DFT results

We ran diffusion Monte Carlo on cohesion (with LDA's fixed nodes) on CaC2-type barium carbide and found that its atomisation energy per atom calculated with diffusion QMC is 5.83 eV/atom.

We ran diffusion Monte Carlo on cohesion (with LDA's fixed nodes) on orthorhombic CsAsO3 (Pbcm) and found that its atomisation energy per atom calculated with diffusion QMC is 4.11 eV/atom.